Calculated properties

## BaScSi in P4/nmm, tetragonal, (100) facet, film 4.8 angstroms in thickness
HSEsol results
N(E) within ~0.2 eV of EF: 0.922 states/eV per atom

## Cu2HgSnS4 in I-42m, Cd substituting for Cu, 12.5% Cd
r2SCAN results
a-axis length: 5.661 angstrom
cell parameter along the c axis: 11.00 angstrom
average of the 4 shortest interatomic distances from the doping site: 2.541 angstrom
change in average atomic volume: 3.247 %

## Sr2MgZnBi4 in I-4m2, tetragonal, (100) facet, film 9.1 angstroms in thickness
PBEsol results
specific surface energy: 0.56 J m-2

## In6Ga2P3As5 in P1, triclinic
HSE06 results
calculated maximum bandgap in the neighbourhood of the Fermi energy: 0.800 eV
calculated HOMO-LUMO gap: 0.800 eV

## CsAuSe3 in C2/c, (110) surface, 11.0 Å film
PBEsol+D3(BJ) results
electron affinity (EA): 3.57 eV

## CsRbTlSb in Imm2, (010) surface, 9.3 Å film
TM results
E_vac − EF: 2.13 eV

## RhCo2Al4 in R-3m, rhombohedral, point defect V_Rh[0], 28-atom supercell, referenced to the pure elements
r2SCAN results
energy of formation: 2.78 eV

## Ti6Co7 in R-3m
PBEsol results
net magnetization: 0.12 μB/atom

## SrGa2B2O7 in R32
r2SCAN+rVV10 results
remark: doubtful: it includes the strain energy of another functional's geometry
enthalpy of formation: -2.55 eV/atom

## SrAu2SnS4 in I222, orthorhombic
r2SCAN results
hole conductivity effective mass (directional harmonic mean): 0.674 m_e

## Sr2GaSbP in P2_1/m, monoclinic
mBEEF results
calculated energy band gap: 0.00 eV

## SrCaPd2Ag2 in Imm2, orthorhombic
PET-OMat-S (machine-learned potential) results
bulk modulus: 67 GPa

## ordered Ta1.5Nb1.5Pt in R32, rhombohedral
r2SCAN results
N(E) within ~0.4 eV of EF: 0.971 states/eV per atom

## Pd5Au2Al in I4/mmm, tetragonal, point defect V_Pd[0] (next to 4 Al and 8 Pd), 32-atom simulation cell
r2SCAN results
N(E) within ~0.4 eV of EF: 0.582 states/eV per atom

## Zr2Fe2In in P4/mbm, Ta substituting for Zr, 1 in 12
HSE06 results
remark: doubtful
substitution energy E_sub: 0.52 eV

## Y2Pd3ZnSi4 in P-4m2, Ag substituting for Pd (4-fold site), 1 in 12
HSE06 results
substitution energy E_sub: 1.68 eV

## InAl2NAs2 in P3m1, (11-20) surface, 5.8 Å film
TASK results
E_vac − E_VBM: 5.30 eV

## ZrTiWSi2 in Cmmm
HSE03 results
N(E) within ~0.4 eV of EF: 0.320 states/eV per atom
ω_max(Γ) of the simulation cell: 513.5 cm⁻¹
ΔH_mix relative to Ti2WSi2 (P4/mbm) and Zr2WSi2 (P4/mbm): 27.21 meV atom⁻¹

## Ge2PtSe2Te2 in C2/m, sheet, 1 layer
r2SCAN+rVV10 results
remark: doubtful: it includes the strain energy of another functional's geometry
enthalpy of formation: -0.22 eV/atom

## Nb4SiBi2 in I4/mcm, tetragonal, (100) facet, film 10.5 angstroms in thickness
GAM results
N(E) within ~0.2 eV of EF: 0.780 states/eV per atom

## ordered Hg0.125Zn0.875S in Cm, monoclinic, point defect Cu_i[0], 32-atom supercell, referenced to the pure elements
HSE06 results
remark: doubtful: it includes the strain energy of another functional's geometry
energy of formation: 2.47 eV

## ordered In0.8Ga0.2As in I-4, tetragonal
MACE-MPA-0 (machine-learned potential) results
enthalpy of formation: -0.26 eV/atom

## Zr2InSn in P4/mmm, tetragonal
r2SCAN results
a-axis length: 4.488 angstrom
cell parameter along the c axis: 4.379 angstrom

## Na3Ba3As2Bi, (10-10) film, about 7 Å thick (on the ordered crystal's own axes)
PBEsol results
calculated minimum vertical band gap: 0.204 eV

## MnCoSi2 in P4/mmm, tetragonal, point defect Co_Mn[0], 32-atom simulation cell
WC results
N(E) within ~0.4 eV of EF: 0.446 states/eV per atom

## Cd5SSeTe3 in Cm
TM results
remark: doubtful: it includes the strain energy of another functional's geometry
enthalpy of formation: -0.41 eV/atom

## Ti6W3CoNi2 in Cmmm, orthorhombic
r2SCAN results
remark: doubtful: the cells may be in different spin or electronic states, so their differences needn't come from the stated change
density ρ: 9.615 g/cc

## Be2SnSiSb4 in I-4
PBEsol results
modulus of rigidity (Hill average): 34.63 GPa
VRH-averaged elastic modulus E: 86.26 GPa
elastic modulus C11: 90.78 GPa
elastic modulus C12: 40.95 GPa
elastic modulus C13: 38.84 GPa
elastic modulus C33: 89.56 GPa

## TiWPt2Si4 in P2/m, monoclinic
HSE06 results
N(E) within ~0.4 eV of EF: 0.295 states/eV per atom

## Ca4MgIn3 in R-3m, rhombohedral, point defect Hg_In (14-fold site), site fraction 1/12
r2SCAN results
a-axis length: 5.435 angstrom
cell parameter along the c axis: 26.80 angstrom
average of the 14 shortest interatomic distances from the doping site: 3.547 angstrom
change in average atomic volume: -0.581 %

## Y2GaTe in R-3m
HSE06 results
N(E) within ~0.2 eV of EF: 0.305 states/eV per atom
average vF: 6.808 10⁵ m/s

## Hf5Pd3 in P4/mmm, tetragonal
rev-vdW-DF2 results
remark: doubtful: it includes the strain energy of another functional's geometry
enthalpy of formation: -0.54 eV/atom